Calculations on the cesium beryllium phosphide Cs₄BeP₂ (R3̄m) with PBEsol yield a hole mass (harmonic mean over directions) of 1.069 m_e, a shear modulus (Hill average) of 7.33 GPa, a Young's modulus (Hill average) of 18.99 GPa, an elastic constant C11 of 26.92 GPa and an elastic constant C12 of 12.67 GPa.
Calculations on Os4SiGe3 (R3) with PBEsol yield a hole mass (harmonic mean over directions) of 1.010 m_e, a shear modulus (Hill average) of 76.21 GPa, a Young's modulus (Hill average) of 204.2 GPa, a highest zone-centre vibration of the computed cell of 452.8 cm⁻¹, a median energy of the optical transitions of 2.352 eV and an energy of mixing from OsGe and OsSi in the P213 structure of 8.944 meV/atom.
With LDA, we obtain for the magnesium cadmium zinc oxide Mg₂CdZnO₄ (Cm) (remark: doubtful) a hole mass (harmonic mean over directions) of 0.772 m_e.
With HSE06, we obtain for Fr₂SbAs₂ (C2/m) a hole mass (harmonic mean over directions) of 0.585 m_e and an energy of mixing from Fr2Sb3 and Fr2As3 in the Fmmm structure of 16.13 meV/atom.